Calculations on the (010) surface of Pd2Cu3Ga8 (Cmmm) (18.4 Å film) with DFT (PBEsol) (remark: doubtful) yield a density of electronic states g(E) within roughly 0.2 eV on either side of the Fermi level of 0.292 states/eV per atom.
Calculations on Pt3AuZn4 (P4/mmm) with WC yield a density of electronic states g(E) within roughly 0.2 eV on either side of the Fermi level of 0.235 states/eV per atom.
With DFT (PBEsol), we obtain for the (1 1 0) surface of TiIr₂In (#123) (6.3 Å thin film) a density of electronic states g(E) within roughly 0.2 eV on either side of the Fermi level of 0.887 states/eV per atom.
Calculations on AuCu3Sn4 (P-3m1) with DFT (PBEsol) yield a density of electronic states g(E) within roughly 0.2 eV on either side of the Fermi level of 0.324 states/eV per atom.
With DFT (PBEsol), we obtain for a thin film exposing the (100) face of Y₂Mo₂Ge₂C (thickness ≈ 9 Å, indices referred to the ordered cell) a density of electronic states g(E) within roughly 0.2 eV on either side of the Fermi level of 0.559 states/eV per atom.
Calculations on the (11-20) surface of SrLaCu2Sb2 (P-3m1) (8.8 Å film) with r2SCAN meta-GGA yield a density of electronic states g(E) within roughly 0.2 eV on either side of the Fermi level of 0.301 states/eV per atom.
With DFT-LDA, we obtain for the (110) surface of NbCo3Al2 (P4/mmm) (7.8 Å film) a density of electronic states g(E) within roughly 0.2 eV on either side of the Fermi level of 0.976 states/eV per atom.
Calculations on the (101̄0) surface of La₂Zn₃Al₆ (#189) (20.1 Å thin film) with DFT (PBEsol) yield a density of electronic states g(E) within roughly 0.2 eV on either side of the Fermi level of 0.475 states/eV per atom.
With PBEsol+SOC, we obtain for NpAsS (#129) (remark: doubtful: differences from other cells or methods may come from unequal k-meshes, smearings or other settings) a density of electronic states g(E) within roughly 0.2 eV on either side of the Fermi level of 1.833 states/eV per atom, a maximum local spin moment of 3.051 Bohr magnetons and a maximum absolute m_orb over all atomic sites of 2.261 Bohr magnetons.
With DFT (PBEsol), we obtain for Sc₄Rh₂CoPd (#166) a density of electronic states g(E) within roughly 0.2 eV on either side of the Fermi level of 0.602 states/eV per atom, a shear modulus (VRH average) of 30.91 GPa, an aggregate Young's modulus Y (VRH) of 86.39 GPa, an elastic stiffness constant C11 of 198.2 GPa, an elastic stiffness constant C12 of 120.3 GPa and an elastic stiffness constant C13 of 102.5 GPa.
With DFT (PBEsol), we obtain for the (112̄0) surface of MgSc₄AgZn₂ (#166) (9.6 Å thin film) a density of electronic states g(E) within roughly 0.2 eV on either side of the Fermi level of 1.118 states/eV per atom.
With r2SCAN meta-GGA, we obtain for the (1 1 0) surface of MgIrCoAl (#216) (4.2 Å thin film) a density of electronic states g(E) within roughly 0.2 eV on either side of the Fermi level of 0.507 states/eV per atom, a spin polarisation in the vicinity of the Fermi level of -36.88 % and a maximum local spin moment of 1.861 Bohr magnetons.